First-principles data

## KC2N2Br (C2/m)
LDA results
calculated band gap: 5.18 eV